DFT results

Crystal  Space group  System  Functional  Remark  Result
CrB-type calcium monosilicide  -  at the r2SCAN equilibrium geometry, lattice constants ordered c < a < b  r²SCAN  -  a-axis ρ₀λ figure of merit in the constant-mean-free-path approximation 31.5 ×10⁻¹⁶ Ω m²; ρλ along the b axis at constant λ 53.3 ×10⁻¹⁶ Ω m²; resistivity–mean free path product for transport along c, constant-λ approximation 21.6 ×10⁻¹⁶ Ω m²; resistivity times electron mean free path (same λ for all states, from the directional mean of the conductivity) 31.0 ×10⁻¹⁶ Ω m²
freestanding (011)-oriented Hf0.5Zr0.5O2 thin film 8 cation layers thick, cut from the ferroelectric orthorhombic Pca2_1 phase  -  polar axis along c, alternating Hf and Zr planes, 3 H2O adsorbed per 37 Å² surface cell on each side  r2SCAN+rVV10  not checked against measurements  mean nearest-neighbor cation–anion distance in cation layer 7 from the polarization's positive face 2.127 Å; mean nearest-neighbor cation–anion distance in cation layer 8 from the polarization's positive face 2.121 Å
unsupported 8-cation-layer HfO2 (010) slab cleaved from the monoclinic P21/c phase  -  clean surface  HSE06 on r2SCAN+rVV10 geometries  this method missed its lab check; the k-mesh can miss a band edge  depth of the bulk valence band maximum below the average of the two surface vacuum levels 9.01 eV
orthorhombic titanium disilicide (TiSi2)  Cmcm  W_{Ti}  r²SCAN  -  point-defect relaxation volume from a 216-site supercell calculation -1.5 Å³; shortest defect–Si distance 2.59 Å; off-centre displacement of the W defect atom from its site 0.07 Å; Bader charge of the W defect atom 0.27 e
reaction of the F⁻ anion with the silicon nitride model compound Si(NH2)(OH)2-N(SiH3)2 to break the Si–N bond under aqueous conditions  -  associative pathway, 3 additional explicit waters, etchant concentration 1 mol/L  ωB97M-V/SMD//B3LYP-D4  this method missed its lab check; the change with temperature is unreliable; ωB97M-V's Si-N barriers are far below those from measured etch rates  free energy of activation ΔG_act (80 °C, max. rise from reactants or any prior minimum) 93.2 kJ/mol; base-10 logarithm of the per-bond Eyring rate in s⁻¹ at 80 °C and an etchant concentration of 1 mol L⁻¹ -0.9
cubic aluminum (Al)  Fm-3m  H_{i}, minimum-energy configuration, H uptake from H2 gas  RPBE on rescaled r2SCAN geometries  -  dissolution energy neglecting zero-point vibrations 0.93 eV; ΔE_sol (with r2SCAN ZPE correction) 0.97 eV
Ru(0001), with a quarter layer of O in hcp hollows (2×2)  -  etch step *Ru + *OH + HBr(g) → *Ru-Br + H2O(g) (HBr turning OH into H2O; once the site has reacted with 1 HBr), 1.01 nm² cell  r2SCAN+rVV10  not checked against measurements; a better way to the gas may need less; other bonds change too; the reference surface relaxed to a lower form  E_des of the gaseous product 0.45 eV
β-silicon nitride  P63/m  H_{i}–P_{Si} center, total magnetic moment 0 μB for q = +2 and 1 μB for q = +1, metastable configuration at q = +2  r²SCAN  a lower electronic state was found; it has rearranged away from the named sites; one charge is never the lowest (negative U); the pair isn't bound at some charges; one vibration describes it poorly; such values missed their lab check  electron–phonon coupling strength (Huang–Rhys factor) in charge state +2, from the geometry of charge state +1 12; effective vibrational energy ħΩ of the charge +2 state along the +2/+1 configuration coordinate 337 meV; effective vibrational energy ħΩ of the charge +1 state along the +2/+1 configuration coordinate 65 meV
adsorbed IrF5 on Ir(211)  -  -  optB88-vdW//rev-vdW-DF2  the same calculation in rev-vdW-DF2 missed its lab check on binding energies  ΔG of adsorption at 200 °C and a pressure of 10 Pa, harmonic adsorbate model -3.03 eV; ΔG of adsorption at 300 °C and a pressure of 10 Pa, harmonic adsorbate model -2.73 eV; ΔG of adsorption at 400 °C and a pressure of 10 Pa, harmonic adsorbate model -2.43 eV
H-terminated Si(001)-2×1 (except at the reaction site)  -  reaction CH2CH(CH3)2* → H* + CH2C(CH3)2(g) (β-hydride elimination; the group's β H atom goes to the Si atom that bore the alkyl) at the two atoms of one dimer (Si-CH2CH(CH3)2 and Si-H), 2.36 nm² supercell  transition-state theory on HSE06-D3(BJ)//r2SCAN+rVV10 with a CCSD(T) cluster correction  not checked against measurements  log10 of the barrier-crossing rate constant (k in s⁻¹) at 400 °C -9.5; log10 of the barrier-crossing rate constant (k in s⁻¹) at 600 °C -4.2; log10 of the barrier-crossing rate constant (k in s⁻¹) at 800 °C -0.9; log10 of the barrier-crossing rate constant (k in s⁻¹) at 1000 °C 1.4
an isolated pair of neutral Be and Cr atoms  -  lowest electronic state found, classical scattering by the repulsive part of the potential, by centre-of-mass energy  scalar-relativistic r2SCAN  not checked against measurements  momentum-transfer cross section at 100 eV 1.70 Å²; momentum-transfer cross section at 300 eV 0.893 Å²; momentum-transfer cross section at 1000 eV 0.364 Å²; momentum-transfer cross section at 3000 eV 0.141 Å²
the gas-phase dissociative ionization e⁻ + CdI → Cd + I⁺ + 2 e⁻  -  -  B2GP-PLYP-D3(BJ)//ωB97X-D3(BJ)  not checked against measurements  minimum energy thermochemically required for the reaction at 0 K 11.25 eV